first transition state in the aqueous oxidation of the Ge-Si bond of GeH(OH)2-SiH3 (a cluster model of SiGe) by H2O2 with HCl, 3 further explicit waters, etchant at 1 mol/L, its parts already together, multistep oxidation; at this point: Si-O forms and 2 H transfers by ωB97M-V/SMD//B3LYP-D4 => Ge-Si Wiberg bond order (bond to the leaving group) 0.68, net atomic charge of the germanium centre from intrinsic atomic orbitals 0.81 e, IAO atomic charge on the departing Si atom 0.67 e
the first intermediate in the aqueous cleavage of the Ge-Si bond of Ge(SiH3)(OH)F-SiH3 (a cluster model of SiGe) by HF2⁻, 3 further explicit waters, etchant at 1 mol/L, associative path; at this point: adduct by ωB97M-V/SMD//B3LYP-D4 => Ge-Si Wiberg bond order (bond to the leaving group) 0.93, net atomic charge of the germanium centre from intrinsic atomic orbitals 0.92 e, IAO atomic charge on the departing Si atom 0.40 e
the second transition state in the aqueous oxidation of the Ge-Si bond of Ge(OH)3-SiH3 (a cluster model of SiGe) by peracetic acid with HF, 3 further explicit waters, etchant at 1 mol/L, its parts already together, multistep oxidation; at this point: Si-F forms and Ge-F breaks by ωB97M-V/SMD//B3LYP-D4 => Ge-Si Wiberg bond order (bond to the leaving group) 0.89, net atomic charge of the germanium centre from intrinsic atomic orbitals 1.29 e, IAO atomic charge on the departing Si atom 0.52 e
TS1 for aqueous H$_2$O$_2$ oxidation of the Ge-Si bond in the SiGe cluster Ge(SiH$_3$)(OH)$_2$-SiH$_3$, 6 further explicit waters, etchant at 1 mol/L, multistep oxidation; at this point: Si-O forms and 2 H transfers by ωB97M-V/SMD//B3LYP-D4 => Ge-Si Wiberg bond order (bond to the leaving group) 0.89, net atomic charge of the germanium centre from intrinsic atomic orbitals 0.78 e, IAO atomic charge on the departing Si atom 0.57 e
Ge(OH)$_3$-SiH$_3$ + OH⁻ + N(CH$_3$)$_4$⁺ in water, first intermediate of Ge-Si bond cleavage (cluster model of SiGe), 3 further explicit waters, etchant at 1 mol/L, its parts already together, associative path; at this point: adduct by ωB97M-V/SMD//B3LYP-D4 => Ge-Si Wiberg bond order (bond to the leaving group) 0.89, net atomic charge of the germanium centre from intrinsic atomic orbitals 1.31 e, IAO atomic charge on the departing Si atom 0.35 e